{"compound": "clean TiN(100) surface", "system": "reaction MoF6 → MoF6* (between the inhibitors) at a full inhibitor layer of aniline (bound by aniline → C6H6N* + ½ H2; 4.5 per nm²), cell footprint 1.78 nm², gas pressure set to 10 Pa", "method": "transition-state theory on rev-vdW-DF2//r2SCAN+rVV10", "remark": "not checked against measurements; from a constrained structure, not a true saddle; the adsorbed precursor is ionized, so this holds only at about one per cell; the top may be a constrained point on the way into the layer; with estimated vibrations", "decadic logarithm of the rate coefficient in s⁻¹ for reaction out of the adsorbed state at 400 °C": -1.1}
{"compound": "an isolated pair of neutral Mo and W atoms", "system": "lowest electronic state found, classical scattering by the repulsive part of the potential, by centre-of-mass energy", "method": "scalar-relativistic LDA", "remark": "not checked against measurements", "diffusion cross section at 100 eV [Å²]": 4.56, "diffusion cross section at 300 eV [Å²]": 3.16, "diffusion cross section at 1000 eV [Å²]": 1.90, "diffusion cross section at 3000 eV [Å²]": 1.07}
{"compound": "[Fe(C2H8N2)2(H2O)2]³⁺(aq)", "system": "octahedral, doublet, ligand bound by 4 amine N; ligand, in any protonation state: ethylenediamine", "method": "ωB97M-V/SMD//B3LYP-D4 with no outer waters", "lowest Wiberg bond order from Fe to the ligand's amine N": 0.40, "highest Wiberg bond order from Fe to the ligand's amine N": 0.47, "lowest Wiberg index between iron and an aqua ligand": 0.27, "maximum Fe–OH₂ Wiberg bond index": 0.30}
{"compound": "H2O(ads) on clean Mo(110)", "system": "molecularly adsorbed at 0.89 per nm²", "method": "vdW-DF2", "remark": "at best metastable, as a reacted form is lower in r2SCAN+rVV10", "min. d(O–Mo), adsorbate O to surface Mo [Å]": 2.41}
{"compound": "cleavage of the SiCl(NH3)–Cl bond in gas-phase SiCl2(NH3)", "method": "r2SCAN-D4//ωB97X-D3(BJ)", "remark": "not checked against measurements", "energy required to break the bond at T = 0 K [eV]": 4.39}
{"compound": "H-saturated Si(100)-2×1 (two H per dimer, one on each Si)", "system": "band of the antisymmetric C-H stretch of CH3 bonded to C (2 modes per cell) at the reacting site after the step Si-H* + Hf(NEtMe)4 → Si-NEtMe* + HfH(NEtMe)3, 1.2 nm² supercell", "method": "PBEsol", "remark": "not checked against measurements; the product may have lower forms; rough, from few k-points", "absolute IR intensity A per cell (E ∥ surface, both directions summed) [km/mol]": 40}
{"compound": "V-doped 2H-WSe2 (P63/mmc) with 3.12% of W sites substituted (5.0×10²⁰ cm⁻³)", "system": "layered bulk, periodic dopants (q = 0), undoped r2SCAN+rVV10 cell, w/o SOC", "method": "LAK on r2SCAN+rVV10 geometries", "remark": "the same calculation in HSE06 missed its lab check", "optical mass m_opt of the pristine host in the rigid-band approximation (RBA) at equivalent hole doping [m_0]": 0.837, "unscreened plasma energy of the undoped host in the rigid-band approximation at the same hole concentration [eV]": 0.911}
{"compound": "a-SiO2 with an OH site density of 4.1 sites/nm²", "system": "reaction [C4H7O2]* + HfCp(NMe2)3 → NMe2* + [C4H7O2]Hf(C5H5)(NMe2)2 (HfCp(NMe2)3 = (cyclopentadienyl)tris(dimethylamido)hafnium) at a full inhibitor layer of butanoic acid (bound by nPrCOOH + OH* → C4H7O2* + H2O; 3.4 per nm²), less one molecule per cell,, 1.45 nm² surface unit cell", "method": "optB88-vdW//r2SCAN+rVV10", "remark": "not checked against measurements; a higher saddle may lie on the way; an unconfirmed saddle; one patch of a glass that a learned potential made; the slab has a lower form", "ΔETS (vs. separated reactants) [eV]": 0.24, "reaction barrier from the adsorbed state [eV]": 1.79}